Relaxed structures from a DFT study of these cases:
- the sublimation Fe2(hmds)2(NHtBu)2(s) → Fe2(hmds)2(NHtBu)2(g); molecular crystal, an ordered model of a disordered crystal
- the sublimation 1/2 Fe2(hmds)2(NHtBu)2(s) → FeC10H28N2Si2(g); molecular crystal, an ordered model of a disordered crystal
- solid Fe2(hmds)2(NHtBu)2; molecular crystal, an ordered model of a disordered crystal
- gaseous Fe2(hmds)2(NHtBu)2; an ordered model of a disordered crystal
- gaseous FeC10H28N2Si2, the monomer of Fe2(hmds)2(NHtBu)2; an ordered model of a disordered crystal

They can include metastable forms, forms that only their symmetry keeps from distorting, and reference structures, such as a clean host or a free molecule. Many lattices were held, and may come from another functional.

The crystal (FeC10H28N2Si2), relaxed in rev-vdW-DF2 with the lattice free:
{"group": "P2_1/c", "cell": {"a": 11.49, "b": 9.341, "c": 15.74, "beta": 101.79}, "sites": [["C", "4e", 0.0405, 0.1505, 0.2836], ["C", "4e", 0.1148, 0.0922, 0.3687], ["C", "4e", 0.1362, 0.63, 0.4345], ["C", "4e", 0.1612, 0.2159, 0.4301], ["C", "4e", 0.2199, 0.0048, 0.3501], ["C", "4e", 0.2472, 0.5123, 0.6124], ["C", "4e", 0.2569, 0.067, 0.7131], ["C", "4e", 0.4011, 0.6624, 0.5022], ["C", "4e", 0.4131, 0.6976, 0.2447], ["C", "4e", 0.4424, 0.0149, 0.6038], ["Fe", "4e", 0.0855, 0.5751, 0.0308], ["H", "4e", 0.0045, 0.5823, 0.8681], ["H", "4e", 0.0066, 0.0623, 0.2388], ["H", "4e", 0.0363, 0.7119, 0.2037], ["H", "4e", 0.0452, 0.6255, 0.4471], ["H", "4e", 0.0871, 0.2177, 0.9427], ["H", "4e", 0.095, 0.2204, 0.2509], ["H", "4e", 0.1379, 0.7116, 0.3842], ["H", "4e", 0.1544, 0.5256, 0.407], ["H", "4e", 0.1592, 0.5045, 0.63], ["H", "4e", 0.1883, 0.5847, 0.8056], ["H", "4e", 0.1894, 0.0218, 0.7462], ["H", "4e", 0.2113, 0.1751, 0.4927], ["H", "4e", 0.2146, 0.1505, 0.6674], ["H", "4e", 0.221, 0.2155, 0.9012], ["H", "4e", 0.2646, 0.0898, 0.0819], ["H", "4e", 0.273, 0.5391, 0.9107], ["H", "4e", 0.2779, 0.0724, 0.319], ["H", "4e", 0.3142, 0.5236, 0.6731], ["H", "4e", 0.3251, 0.1207, 0.7626], ["H", "4e", 0.3521, 0.7493, 0.7804], ["H", "4e", 0.3998, 0.0933, 0.5547], ["H", "4e", 0.41, 0.7485, 0.958], ["H", "4e", 0.4107, 0.5616, 0.4678], ["H", "4e", 0.4624, 0.7183, 0.7176], ["H", "4e", 0.4763, 0.669, 0.5583], ["H", "4e", 0.4784, 0.6363, 0.2922], ["H", "4e", 0.4904, 0.5626, 0.0709], ["H", "4e", 0.4916, 0.5731, 0.8479], ["N", "4e", 0.038, 0.5019, 0.9109], ["N", "4e", 0.2263, 0.6704, 0.0817], ["Si", "4e", 0.2525, 0.6665, 0.5357], ["Si", "4e", 0.3299, 0.5763, 0.1571]]}

A free molecule (20 C, 2 Fe, 56 H, 4 N and 4 Si atoms), relaxed in rev-vdW-DF2:
86
pbc="F F F"
H 2.221 -1.716 -3.834
H 0.508 -1.508 -3.357
H 1.468 -0.103 -3.903
H 4.078 -0.751 -2.32
H 3.296 0.847 -2.412
H 3.622 0.11 -0.818
H 2.296 -1.928 -0.061
H 1.01 -2.596 -1.11
H 2.726 -2.785 -1.568
H -2.221 1.716 3.834
H -0.508 1.508 3.357
H -1.468 0.103 3.903
H -4.078 0.751 2.32
H -3.296 -0.847 2.412
H -3.622 -0.11 0.818
H -2.296 1.928 0.061
H -1.01 2.596 1.11
H -2.726 2.785 1.568
H 3.569 0.275 5.413
H 3.856 1.821 4.585
H 2.204 1.364 5.064
H 4.423 -1.177 1.502
H 4.958 -1.311 3.196
H 5.288 0.174 2.269
H 2.193 -2.03 4.108
H 1.554 -1.97 2.451
H 0.767 -1.029 3.748
H 4.831 4.088 1.437
H 5.076 2.417 0.872
H 4.972 2.765 2.615
H 2.446 4.44 -0.324
H 1.06 3.328 -0.319
H 2.633 2.795 -0.976
H 0.783 3.882 2.743
H 2.184 3.708 3.824
H 2.157 5.007 2.606
H -3.569 -0.275 -5.413
H -3.856 -1.821 -4.585
H -2.204 -1.364 -5.064
H -4.423 1.177 -1.502
H -4.958 1.311 -3.196
H -5.288 -0.174 -2.269
H -2.193 2.03 -4.108
H -1.554 1.97 -2.451
H -0.767 1.029 -3.748
H -4.831 -4.088 -1.437
H -5.076 -2.417 -0.872
H -4.972 -2.765 -2.615
H -2.446 -4.44 0.324
H -1.06 -3.328 0.319
H -2.633 -2.795 0.976
H -0.783 -3.882 -2.743
H -2.157 -5.007 -2.606
H -2.184 -3.708 -3.824
H 0.912 1.003 -1.757
H -0.912 -1.003 1.757
N 2.227 1.157 1.816
N -2.227 -1.157 -1.816
C 1.507 -1.045 -3.331
C 3.318 -0.104 -1.854
C 1.995 -2.102 -1.108
C -1.507 1.045 3.331
C -3.318 0.104 1.854
C -1.995 2.102 1.108
C 1.94 -0.781 -1.881
C -1.94 0.781 1.881
C 3.156 0.975 4.668
C 4.543 -0.618 2.445
C 1.739 -1.364 3.354
C 4.564 3.035 1.628
C 2.153 3.386 -0.18
C 1.882 3.956 2.795
C -3.156 -0.975 -4.668
C -4.543 0.618 -2.445
C -1.739 1.364 -3.354
C -4.564 -3.035 -1.628
C -2.153 -3.386 0.18
C -1.882 -3.956 -2.795
N 0.941 0.119 -1.23
N -0.941 -0.119 1.23
Si 2.893 0.095 3.018
Si 2.692 2.806 1.537
Si -2.893 -0.095 -3.018
Si -2.692 -2.806 -1.537
Fe 0.88 0.457 0.717
Fe -0.88 -0.457 -0.717

A free molecule (20 C, 2 Fe, 56 H, 4 N and 4 Si atoms), relaxed in rev-vdW-DF2:
86
pbc="F F F"
H 3.593 -0.002 0.918
H 3.544 1.718 1.402
H 3.93 0.469 2.612
H 1.997 1.342 4.087
H 1.64 2.577 2.854
H 0.352 1.46 3.391
H 0.453 -1.002 2.753
H 1.791 -1.606 1.732
H 2.105 -1.123 3.423
H -3.924 -0.355 -2.67
H -3.589 0.101 -0.971
H -3.547 -1.615 -1.468
H -1.644 -2.473 -2.92
H -0.348 -1.362 -3.444
H -1.99 -1.228 -4.146
H -0.437 1.099 -2.79
H -1.776 1.703 -1.769
H -2.086 1.234 -3.464
H -5.505 -0.682 3.318
H -5.292 1.075 3.159
H -5.422 0.061 1.702
H -3.027 -0.937 5.091
H -2.699 0.81 4.984
H -1.437 -0.359 4.534
H -3.362 -2.641 2.645
H -1.773 -2.167 2.007
H -3.234 -1.994 0.993
H -2.148 3.268 4.136
H -3.884 2.923 3.951
H -3.232 4.493 3.433
H -0.318 3.615 1.673
H -1.478 4.804 1.036
H -0.968 3.439 0.02
H -3.985 2.761 -0.384
H -5.071 2.588 1.013
H -4.382 4.181 0.614
H 5.444 -0.158 -1.655
H 5.592 0.511 -3.298
H 5.32 -1.23 -3.07
H 1.546 0.265 -4.603
H 3.164 0.776 -5.143
H 2.783 -0.956 -4.978
H 3.491 2.562 -2.754
H 1.871 2.158 -2.146
H 3.295 1.985 -1.083
H 3.878 -3.063 -3.837
H 3.152 -4.588 -3.285
H 2.136 -3.35 -4.064
H 1.329 -4.758 -0.934
H 0.832 -3.343 0.019
H 0.229 -3.557 -1.648
H 3.865 -2.751 0.489
H 4.24 -4.216 -0.452
H 4.992 -2.661 -0.883
H 1.223 1.805 0.535
H -1.229 -1.718 -0.595
N -2.318 1.041 1.769
N 2.316 -1.05 -1.766
C 3.312 0.69 1.728
C 1.427 1.541 3.165
C 1.524 -0.882 2.519
C -3.309 -0.586 -1.786
C -1.424 -1.436 -3.224
C -1.51 0.983 -2.56
C 1.82 0.549 2.061
C -1.815 -0.45 -2.113
C -5.01 0.104 2.723
C -2.521 -0.16 4.494
C -2.843 -1.896 2.018
C -3.018 3.412 3.476
C -1.221 3.731 1.053
C -4.167 3.1 0.649
C 5.057 -0.232 -2.684
C 2.622 0.037 -4.53
C 2.932 1.857 -2.115
C 2.981 -3.502 -3.372
C 1.107 -3.678 -0.995
C 4.062 -3.131 -0.528
N 1.016 0.841 0.835
N -1.017 -0.754 -0.888
Si -3.141 -0.163 2.712
Si -2.674 2.741 1.745
Si 3.198 0.091 -2.734
Si 2.612 -2.759 -1.677
Fe -0.915 0.45 0.677
Fe 0.916 -0.376 -0.72

A free molecule (10 C, 1 Fe, 28 H, 2 N and 2 Si atoms, net moment 4 μB), relaxed in rev-vdW-DF2:
43
pbc="F F F"
H 0.089 3.017 -1.645
H 3.693 3.586 -1.904
H 2.112 4.406 -1.83
H 2.73 3.543 -0.396
H 3.776 1.005 -1.861
H 2.813 1.014 -0.362
H 2.257 0.075 -1.785
H 1.405 1.291 -3.848
H 1.327 3.072 -3.873
H 2.91 2.255 -3.946
H -3.528 -3.319 -0.199
H -3.037 -2.862 1.446
H -3.872 -1.68 0.409
H 0.714 -3.051 -0.659
H -0.642 -4.189 -0.868
H -0.103 -3.732 0.766
H -2.062 -2.21 -2.676
H -0.792 -0.983 -2.519
H -2.485 -0.568 -2.143
H -0.184 -1.747 4.322
H 0.726 -2.266 2.881
H -0.979 -2.737 3.08
H 0.49 1.233 3.813
H 0.256 1.955 2.211
H 1.499 0.698 2.449
H -2.788 1.14 2.569
H -3.233 -0.559 2.844
H -2.408 0.36 4.125
Fe -0.135 0.83 -0.385
N 0.615 2.172 -1.401
N -0.85 -0.554 0.628
C 2.672 3.517 -1.495
C 2.749 1.009 -1.464
C 1.903 2.21 -3.501
C 1.969 2.231 -1.963
C -3.128 -2.493 0.412
C -0.266 -3.353 -0.255
C -1.723 -1.36 -2.06
C -0.257 -1.919 3.236
C 0.48 1.008 2.733
C -2.458 0.199 3.036
Si -1.472 -1.905 -0.27
Si -0.787 -0.34 2.352

A free molecule (10 C, 1 Fe, 28 H, 2 N and 2 Si atoms, net moment 4 μB), relaxed in rev-vdW-DF2:
43
pbc="F F F"
H 2.464 0.669 2.337
H 3.921 2.714 1.975
H 3.329 2.803 0.296
H 3.12 4.199 1.396
H 0.588 4.144 0.89
H 0.836 2.747 -0.189
H -0.335 2.646 1.164
H 0.492 2.55 3.556
H 2.24 2.566 3.907
H 1.441 4.049 3.323
H -4.286 -1.678 -0.338
H -3.483 -0.305 -1.139
H -3.267 -1.957 -1.766
H -1.311 -0.617 2.555
H -3.046 -0.95 2.401
H -2.354 0.491 1.623
H -2.675 -3.744 1.271
H -0.911 -3.572 1.46
H -1.595 -4.041 -0.113
H 2.342 -0.945 -3.207
H 2.569 -1.576 -1.56
H 2.207 0.151 -1.82
H -1.199 -3.308 -2.674
H 0.393 -3.749 -2.012
H 0.252 -3.172 -3.692
H -1.849 -0.297 -3.288
H -0.62 0.951 -2.978
H -0.39 -0.217 -4.305
Fe 0.719 -0.017 0.626
N 1.776 1.059 1.686
N -0.403 -1.03 -0.453
C 3.111 3.098 1.333
C 0.646 3.045 0.856
C 1.462 2.951 3.227
C 1.755 2.523 1.778
C -3.36 -1.359 -0.845
C -2.165 -0.57 1.856
C -1.754 -3.403 0.77
C 1.978 -0.872 -2.168
C -0.131 -3.035 -2.667
C -0.766 -0.101 -3.275
Si -1.873 -1.585 0.29
Si 0.131 -1.26 -2.09
